When a technetium dopant on a silicon site in alpha-quartz silica (P3$_{2}$21) (net spin 2 μB at charge +1 and 1 μB at charge 0) is calculated with DD-r2SCAN (remark: the spin is unsure), the transition level above valence band (+1/0) is 4.93 eV and the transition level below conduction band (+1/0) is 5.65 eV.

We ran HSE06 on r2SCAN geometries on In-doped 4H-SiC (P6₃mc, 1.56% of Si sites substituted, 7.6×10²⁰ cm⁻³) (periodic array of neutral dopants, site beside 4 C (hexagonal), at the undoped r2SCAN lattice, site symmetry 3m, no spin-orbit coupling) (remark: not checked against measurements; another form is close in energy, and other methods may prefer it; its carriers are neither clearly free nor bound; the valence band edge is ill-defined) and found that its computed mean energy of the minority-spin impurity band in the gap (above the valence band edge) is 0.30 eV, its computed bottom of the minority-spin impurity band in the gap (above the valence band edge) is 0.28 eV, its computed top of the minority-spin impurity band in the gap (above the valence band edge) is 0.38 eV, its filling of the minority-spin impurity band in the gap is 24 %, its share on In of the minority-spin impurity band in the gap is 12 % and its share on In's neighbors of the minority-spin impurity band in the gap is 29 %.

When the complex formed by a phosphorus dopant on a silicon site and a carbon dopant on a nitrogen site in sinoite (disilicon dinitride oxide) (charge -1, spin 1/2, about C1 symmetry, nucleus: O with 2 Si at 1.60 to 1.62 Å, 3.87 Å from the atom with the most spin) is calculated with r2SCAN on HSE06 geometries (remark: this charge is never the stable one; in a test radical the isotropic part was over 25% off the all-electron value), the isotropic ¹⁷O hyperfine coupling a is -8.17 MHz and the axial ¹⁷O hyperfine coupling b (A∥ = a + 2b) is -0.68 MHz.

When the complex formed by a gallium vacancy and a magnesium dopant on a gallium site in beta-gallium oxide (C2/m) (on the Ga site with 4 O neighbours at a mean 1.84 Å and the Ga site with 6 O neighbours at a mean 2.00 Å, net spin 2 μB at charge -2 and 1 μB at charge -3, in a metastable form at charge -3) is calculated with HISS (remark: the pair isn't bound at some charges; its two charges lie on unlike sites; this method missed its lab check), the transition level above valence band (-2/-3) is 3.31 eV and the transition level below conduction band (-2/-3) is 2.08 eV.

When the reaction Al-O + CH3OH → Al-OCH3 + H-O of one molecule with one Al-O bond in a-LaAlO$_{3}$ (at one 1.81 Å bond picked as typical, with the attacked Al bonded to 4 O, and the leaving O to 2 Al and 2 La at angles of 94°, 97° and 158° to the bond) is calculated with rev-vdW-DF2 on r2SCAN+rVV10 geometries (remark: barely checked against measurements; a learned potential made the glass; other bonds change too; probably about 0.2 eV too low, to judge by coupled cluster on molecules; the search is unsure in glasses with a metal; includes the molecule's move from another atom, where it may react more easily; the attacked bond doesn't fully break), the activation barrier (from the molecule's lowest state beside the bond) is 1.05 eV.

We ran HISS on a near-interfacial V_Si center in a SiO$_{2}$-on-Si(111) stack (3.8 Å into the Si from interface 2, at a site bonded to 4 Si, Fermi level at the VBM of Si, against Si) (remark: one site in one model; a nearby site is lower; a lower state of another sort isn't counted; not checked against measurements) and found that its formation energy (charge +1) is 4.19 eV and its formation energy (charge -1) is 5.47 eV.

When one HCl molecule in a-GeS$_{2}$ (at one cell's bottleneck, centred 2.56 Å from the nearest atom of the undisturbed glass, closest contact H to S 1.97 Å) is calculated with rev-vdW-DF2 on r2SCAN+rVV10 geometries (remark: not checked against measurements; a learned potential made the glass; for the intact gas, which may also react with the glass), the barrier to permeation (highest point of the easiest path through the glass, relative to the free gas) is 0.55 eV and the barrier to diffusion (highest point of the easiest path through the glass, relative to the lowest site) is 0.98 eV.

When the removal of one surface atom as AuCl3(g) on bare Au(111) following chlorine adsorption, 10.3 × 10¹⁴ cm⁻² Cl added (0.87 nm² cell) is calculated with RPBE//r2SCAN+rVV10 (remark: not checked against measurements; a rebuilt layer, which a real surface needn't reach; an upper bound), the removal energy (at the easiest site found, with any ligands taken from the surface) is 0.66 eV.

We ran transition-state theory on r2SCAN+rVV10 on an adsorbed Na monomer on ML 1T-PtSe$_{2}$ (remark: this method missed its lab check on barriers; may depend on the cell and k-mesh; only a scale, as the barrier is under 3 kT) and found that its rate per path of hopping in the easiest direction (250 °C) is 2.1e+11 s⁻¹ and its rate per path of hopping in the easiest direction (400 °C) is 3.6e+11 s⁻¹.

We ran transition-state theory on rev-vdW-DF2//r2SCAN+rVV10 on the reaction O-H* + WF6 → O-WF5* + HF (first ligand exchange) on hydroxylated monoclinic HfO2(-111), with 2.3 terminal OH and 2.3 bridging OH per nm² (1.31 nm² cell) (remark: r2SCAN+rVV10 missed its lab check on barriers; other bonds change too) and found that its log10 of the rate constant of crossing the barrier in s⁻¹ (from the adsorbed state, 100 °C) is 2.5, its log10 of the rate constant of crossing the barrier in s⁻¹ (from the adsorbed state, 200 °C) is 4.8, its log10 of the rate constant of crossing the barrier in s⁻¹ (from the adsorbed state, 300 °C) is 6.3 and its log10 of the rate constant of crossing the barrier in s⁻¹ (from the adsorbed state, 400 °C) is 7.3.

We ran HSE06 on r2SCAN geometries on an O atom (bonded to 2 In and 1 Ga; 2.42 Å from the defect) at interstitial H (charge -1; as H on metal; nearest metals Zn at 1.6 Å, In at 2.0 Å, In at 2.7 Å, Ga at 3.1 Å and In at 3.4 Å) in amorphous 3:1:1 indium-gallium-zinc oxide (remark: such values missed their lab check; a learned potential made the glass; usually not the lowest form at this charge) and found that its quadrupole coupling C_Q of ¹⁷O is 5.79 MHz.

When one impact of a neutral 50 eV Ar atom on Cl-terminated Si$_{0.5}$Ge$_{0.5}$(100)-(2×1) (one Cl per dimer atom) (incident at 75° from the normal, on a line that passes 1.96 Å from Cl 2.0 Å above the top and 1.78 Å from Cl 1.9 Å above the top, slab at 0 K, depths below the host's highest atom, negative above it) is calculated with r2SCAN molecular dynamics (remark: one trajectory, not a mean), the gain in potential energy (at 137.9 fs) is 1.66 eV, the gain in potential energy (at 178.7 fs) is 1.87 eV and the gain in potential energy (at 514.7 fs) is 1.05 eV.

When an O atom (bonded to 3 In and 1 Ga at 1.82 to 2.47 Å) in a-In-Ga-O (cation ratio In:Ga = 2:1) (defect-free, quenched sample 7) is calculated with HSE06 on r2SCAN geometries (remark: such values missed their lab check; a learned potential made the glass), the quadrupole coupling C_Q of ¹⁷O is -3.49 MHz.

We ran DFT (r2SCAN) on a single Br atom inserted into amorphous Ta$_{2}$N (in one cell, at the highest saddle of the easiest endless path, with nearby atoms Ta 2.53, Ta 2.59, Ta 2.61, Ta 2.64, Ta 2.72, Ta 2.78, Ta 2.84 Å away, without zero-point energy) (remark: not checked against measurements; a cell of the glass isn't fully settled; the settled glass's own saddles weren't calculated, which makes the barrier unsure; a most stable site has a host atom moved to another place, and a lower one may have been missed; for H in metallic glasses such barriers are mostly above the measured ones; a learned potential made the glass) and found that its activation energy of diffusion is 3.66 eV.

We ran binary-encounter-Bethe (BEB) theory on G0W0 levels//ωB97X-D3(BJ) on gaseous Co(OAc)3 (name: tris(acetato)cobalt) (remark: not checked against measurements) and found that its total electron-impact ionization cross section at 12 eV is 0.392 Å², its total electron-impact ionization cross section at 15 eV is 2.17 Å², its total electron-impact ionization cross section at 20 eV is 7.09 Å², its total electron-impact ionization cross section at 30 eV is 15.3 Å², its total electron-impact ionization cross section at 50 eV is 23.4 Å² and its total electron-impact ionization cross section at 70 eV is 26.1 Å².

When a Zn atom (bonded to 4 O; to 5 O without the defect; 2.70 Å from the defect) at interstitial H (charge -1; as H on metal; nearest metals Zn at 1.7 Å, Zn at 1.8 Å, Zn at 2.7 Å, Zn at 3.0 Å and Zn at 3.3 Å) in amorphous Ga-Zn oxide (Ga:Zn = 1:2) is calculated with HSE06 on r2SCAN geometries (remark: such values missed their lab check; a learned potential made the glass; usually not the lowest form at this charge; includes a lasting rearrangement of the glass), the quadrupole coupling C_Q of ⁶⁷Zn is 31.3 MHz.